ωB97X-D3(BJ) predicts that gaseous RuCl3(NH2)⁺ (doublet, cation of: amidotrichlororuthenium) has a widest Cl–Ru–N angle of 111 °.
ωB97X-D3(BJ) predicts that gaseous RuCl3(NH2)⁻ (quartet, anion of: amidotrichlororuthenium) (remark: a ground state's spin is unsure) has a widest Cl–Ru–N angle of 180 °.